{"formula": "zincblende zinc selenide", "sg": "F-43m", "case": "H–Li complex (H_i–Li_Zn)", "xc": "DFT-r2SCAN", "binding energy (positive if they attract) (Li_Zn(-1) + H_i(+1) → Li_Zn–H_i(0)) [eV]": 0.71, "binding energy (positive if they attract) (Li_Zn(-1) + H_i(-1) → Li_Zn–H_i(-2)) [eV]": -0.33}
{"formula": "LiCaSb(001)", "sg": "Pnma", "case": "outermost layer Li, subsurface Sb, from the bulk band edges", "xc": "DFT-r2SCAN", "ionization energy [eV]": 2.7}
{"formula": "BaCuScSeS2", "sg": "Cmcm", "case": "(130) surface, ending in Cu over Ba, from the bulk band edges", "xc": "DFT-HSE06", "ionization energy [eV]": 4.2}
{"formula": "AgCd2GaS4(101)", "sg": "I-42m", "case": "outermost layer a half layer of Ag, subsurface S, from the bulk band edges", "xc": "DFT-r2SCAN", "electron affinity [eV]": 4.6}
{"formula": "MgCd2Se2S", "sg": "Cmc21", "case": "S vacancy (VS)", "xc": "DD-RSH-CAM", "remark": "further charges may be stable", "transition level above valence band (+2/0) [eV]": 1.78, "transition level below conduction band (+2/0) [eV]": 1.35}
{"formula": "Cu2CdSiSe4", "sg": "I-42m", "case": "(102) surface, ending in Se over Cu2CdSiSe2, from the bulk band edges", "xc": "DFT-r2SCAN", "electron affinity [eV]": 4.5}
{"formula": "Pb4Zr3TiO12 (PZT 75/25)", "sg": "P1", "case": "Zr on the Ti site (ZrTi), at the allowed chemical potentials that minimize its formation energy", "xc": "r2SCAN with HSE06 band edges", "formation energy with Fermi level in mid gap [eV]": -0.07}
{"formula": "BaAlGe", "sg": "P-6m2", "case": "(10-11) surface, ending in Al over Ba and, on the other side, ending in Ge over Ba", "xc": "DFT-r2SCAN", "mean surface energy [J/m²]": 0.59, "mean tensile surface stress averaged over directions [N/m]": 0.7}
{"formula": "Sr5Ga6O14(101)", "sg": "P21/c", "case": "outermost layer a half layer of O, subsurface a half layer of O and O, from the bulk band edges", "xc": "DFT-r2SCAN", "ionization energy [eV]": 6.0}
{"formula": "Ba4LaO5(110)", "sg": "I4", "case": "outermost layer Ba, subsurface O", "xc": "DFT-r2SCAN", "surface energy [J/m²]": 0.5}
{"formula": "diamond-cubic germanium", "sg": "Fd-3m", "case": "substitutional Si dopant (SiGe), at the allowed chemical potentials that minimize its formation energy", "xc": "r2SCAN with HSE06 band edges", "formation energy with Fermi level at valence band top (charge 0) [eV]": 0.06}
{"formula": "Co2GaGe2", "sg": "P-3m1", "case": "(10-10) surface, ending in half a plane of Ga over CoGe", "xc": "DFT-r2SCAN", "outer atoms move out from slab middle (Ga) [Å]": -0.06}
{"formula": "Mg6CdZnO8", "sg": "P4/mmm", "case": "In substitutional on Cd (InCd)", "xc": "r2SCAN with HSE06 band edges", "remark": "further charges may be stable", "transition level above valence band (+1/0) [eV]": 2.94, "transition level below conduction band (+1/0) [eV]": 0.02}
{"formula": "monoclinic zirconium dioxide", "case": "vacancy–F complex (VZr–FO)", "xc": "DFT-r2SCAN", "remark": "the host may rearrange around F_O–v_Zr(0); F_O–v_Zr can rearrange into a lower defect", "metastable transition level above valence band (0/-1) [eV]": 1.05}
{"formula": "Rb2Ag4S3", "sg": "C2/m", "case": "vanadium substitutional on Ag, on the 4i (0.48, 0, 0.87) site", "xc": "r2SCAN with HSE06 band edges", "remark": "further charges may be stable", "transition level above valence band (+3/+2) [eV]": 0.01, "transition level below conduction band (+3/+2) [eV]": 0.93}
{"formula": "monoclinic HfO2", "sg": "P21/c", "case": "W on Hf's site next to a vacancy of Hf", "xc": "DFT-HSE06", "remark": "W_Hf–v_Hf(-4) may not be converged; W_Hf–v_Hf can rearrange into a lower defect; v_Hf(-4) may not be converged", "binding energy (positive if they attract) (W_Hf(0) + v_Hf(-4) → W_Hf–v_Hf(-4)) [eV]": 0.19}